Simulation summary

formula & theory & remark & dielectric constant (electronic part) & static relative permittivity \\
\hline
amorphous Hf71Al29 oxynitride with 10% N & r²SCAN+rVV10 & a learned potential made the glass & 4.37 & 17.9 \\
In–Hf–Ga–O glass (28.8 at.% In, 7.7 at.% Hf, 1.9 at.% Ga and 61.5 at.% O) & r²SCAN+rVV10 & a learned potential made the glass & 4.37 & 17.5 \\
La–Si–Ta–O glass (18.8 at.% La, 10.6 at.% Si, 6 at.% Ta and 64.5 at.% O) & r²SCAN+rVV10 & a learned potential made the glass & 3.63 & 17.5 \\
Si–Ca–O–N glass (29.3 at.% Si, 13.2 at.% Ca, 28.7 at.% O and 28.7 at.% N) & r²SCAN+rVV10 & a learned potential made the glass & 3.31 & 9.36 \\
amorphous B50Si50 oxynitride with 10% N & r²SCAN+rVV10 & a learned potential made the glass; the cells have voids & 2.31 & 3.96 \\
GeTeSe glass (atomic ratio Ge:Te:Se = 34:24:42) & r²SCAN+rVV10 & a learned potential made the glass & 9.01 & 13.5 \\
Zr–Ta–La–O glass (20.9 at.% Zr, 6.6 at.% Ta, 5.6 at.% La and 66.8 at.% O) & r²SCAN+rVV10 & a learned potential made the glass & 4.48 & 21.3 \\
Pb–O–Si glass (19.7 at.% Pb, 60.1 at.% O and 20.2 at.% Si) & r²SCAN+rVV10 & a learned potential made the glass & 3.52 & 13.0 \\